First-principles data

C [Fd-3m], Te on C's site, charge +2 / r²SCAN + T-matrix (remark: not checked against measurements) / resonant frequency of phonon–defect scattering: 6.6 THz
ruthenium (0001) surface, bare before adsorption, with 15.9 × 10¹⁴ Cl atoms/cm² adsorbed, surface unit cell of 0.76 nm² / r²SCAN+rVV10 (remark: a rebuilt layer, which a real surface needn't reach; from a provisional projection) / initial-state average ICOHP of the back bonds to Ru left unbroken, for surface Ru that gains 2 added Cl neighbors: -1.58 eV / mean ICOHP of remaining ruthenium–ruthenium back bonds after the modification at surface Ru attached to 2 added Cl: -1.51 eV